DFT results

The (10-11) surface plane of rhombohedral Zr4W3Re5 [#166] was studied in DFT-r2SCAN, where its surface energy equals 3.12 J/m².
The (001) surface plane of orthorhombic Ti7Al13 [#47] was studied in DFT-r2SCAN, where its surface energy equals 1.56 J/m².
Within r2SCAN+rVV10, the (110) surface plane of tetragonal Ca2BeSb2 [#122] is found to have a surface energy of 0.90 J/m².
Within r2SCAN+rVV10, the (0001) surface of RbTl3Cl2F2 [R-3m] is found to have a surface energy of 0.30 J/m².
The (10-17) surface plane of rhombohedral Sc3InHfN5 [#160] was studied in DFT-r2SCAN, where its surface energy equals 1.38 J/m².
Within DFT-r2SCAN, the (201) surface of Cu2TiO3 [P4/mmm] is found to have a surface energy of 0.57 J/m².
The (20-1) surface plane of monoclinic CaSc7V7O28(SO4) [#8] was studied in DFT-r2SCAN, where its surface energy equals 0.64 J/m².
The (110) surface plane of tetragonal AcSnGe [#109] was studied in DFT-r2SCAN, where its surface energy equals 0.61 J/m².
The (023) surface of GaGe2Si15Te2 [Cmc21] was studied in r2SCAN+D4 (remark: may be polar), where its surface energy equals 1.37 J/m².
Within DFT-r2SCAN, the (001) surface of Na8SrZnW2N8 [C2] (remark: perhaps lowered by a distortion) is found to have a surface energy of 0.79 J/m².
Within DFT-r2SCAN, the (105) surface of W5B2S [I4/mcm] (remark: perhaps lowered by a distortion) is found to have a surface energy of 1.53 J/m².
The (11-20) surface plane of trigonal TaMoN2 [#156] was studied in DFT-r2SCAN, where its surface energy equals 2.70 J/m².
The (310) surface plane of cubic Nd3Ni6Si2 [#229] (NM calculation) was studied in DFT-r2SCAN, where its surface energy equals 1.47 J/m².
The (10-3) surface plane of monoclinic TaNb3N5 [#8] was studied in DFT-PBEsol, where its surface energy equals 1.56 J/m².
Within r2SCAN+rVV10, the (0001) surface plane of rhombohedral KSn6Ge24MoTe32 [#160] is found to have a surface energy of 0.34 J/m².
The (11-1) surface of Ga2Si2O7 [C2/c] was studied in DFT-r2SCAN, where its surface energy equals 0.88 J/m².